Simulation summary

At the r2SCAN meta-GGA level, BN in P-6m2 (+4.5% biaxial strain in the (0001) plane, other dimensions held) (remark: doubtful) shows an orientationally averaged effective hole mass (harmonic average) of 1.018 m_0.
At the DFT (PBEsol) level, KAlSTe in Pmm2 (at 4.5 GPa) shows a volume per atom of 28.2 Å³ per atom.
At the MACE-MPA-0 (machine-learned potential) level, PbC3O8 in Cmmm shows a volume per atom of 10.4 Å³ per atom.
At the DFT (PBE) level, Zr2PtCu in P4/mmm shows a D(E) averaged from about 0.2 eV below to about 0.2 eV above EF of 0.978 states/eV per atom.